Simulation summary

formula  space group  system  theory  remark  magnetic moment per atom [μB per atom]  experiment
MnIr₄ intermetallic  I4/m  -  DFT-PBEsol  not the ground state  0.38  -
Ba1 Fe1 O9 Sn2 Sr2  P3̄m1  -  DFT-PBEsol  -  0.27  -
MnAuCuAl intermetallic  F4̄3m  (110) facet, 4.3 Å film  DFT (LDA)  -  1.06  -
titanium tantalum oxide TiTaO₄  P2/c  -  r2SCAN+SOC  -  0.17  -
Mn₂Pt₆Ni intermetallic  Fmmm  -  SOGGA  not the ground state  0.92  -
Fe4GaAl5  P4/mmm  (110) surface, 4.1 Å film  DFT-PBEsol  -  0.83  -
Fe₈Co intermetallic  I4/mmm  (110) facet, 11.9 Å film  DFT (r2SCAN)  -  2.64  -
PdNiF6  R-3  (10-10) surface, 4.3 Å film  DFT-PBEsol  -  0.42  -
Rb2LiCrI6  P-3m1  -  HISS  -  0.30  -
MnNi5  Cmmm  (010) surface, 15.7 Å film  HSEsol  -  1.30  -
BaSrTiRuO6  F-43m  -  DFT (r2SCAN)  doubtful: two programs disagree under PBEsol  0.20  -
CoCu₂Pd₆ intermetallic  Immm  -  DFT-PBEsol  -  0.37  -
PdNi4  -  (100) film, about 7 Å thick ({211} on the underlying cubic axes), with Co for the outermost Ni  DFT-PBEsol  -  0.82  -
Cu₂Co₈Ni intermetallic  C2/m  -  DFT (r2SCAN)  -  1.40  -
InNiO3  R3c  (11-20) surface, 5.2 Å film  PBEsol+U  -  0.20  -
iron germanide Fe₂Ge  -  (110) thin film, about 11 Å thick, with Mn for the outermost Fe  DFT (r2SCAN)  -  1.97  -
TaRuCo intermetallic  P6₃/mmc  (101̄0) facet, 14.6 Å film  DFT-PBEsol  -  0.06  -
Zr₂TaFe intermetallic  -  (110) thin film, about 9 Å thick  HSEsol  doubtful  0.19  -
SrPdMnGe2  I-4m2  (100) surface, 8.5 Å film  HISS  -  0.69  -
chromium tungsten nitride CrWN₂  R3m  -  DFT (r2SCAN)  not the ground state  0.75  -
Mn₂FePd₃Ni₃ intermetallic  R32  -  hybrid DFT (HSE06)  not the ground state  1.70  -
Mn2 Ni1 Re1 Si4 Y2  I4̄  -  vdW-DF2  -  0.39  -
TaMnNi3Rh3  Amm2  -  BEEF-vdW  -  0.61  -
Ru₂CoAl₂ intermetallic  I4/mmm  (001) facet, 7.0 Å film  DFT-PBEsol  -  0.53  -
Fe₄Pt intermetallic  I4/m  (110) facet, 4.6 Å film  hybrid DFT (HSE06)  -  2.74  -
strontium lanthanum zinc silicide SrLaZn₂Si₂  -  (112̄0) thin film, about 8 Å thick (on the ordered crystal's own axes), with Gd for the outermost La  DFT (r2SCAN)  -  0.74  -
Ru3Co3Ni2Al4  P2/m  (100) surface, 18.2 Å film  DFT-PBEsol  -  0.21  -
NiAu  P4/nmm  (001) surface, 6.9 Å film  hybrid DFT (HSE06)  -  0.37  -
HfTiCrIr  I4/mmm  -  DFT (LDA)  -  0.14  -
Ni₃Pt intermetallic  P6₃/mmc  -  PBEsol+SOC  -  0.58  Ni0.75Pt0.25 (alloy): saturation moment per atom = 0.44 μB
manganese rhodium silicide Mn₂Rh₃Si  Cmmm  -  hybrid DFT (HSE06)  -  1.59  -
WMn₂Ga intermetallic  Fm3̄m  (110) facet, 8.3 Å film  DFT (r2SCAN)  -  1.41  -